{"compound": "CaCdSe2", "space_group": "R-3m", "method": "PBEsol", "calculated band gap Eg [eV]": 1.57}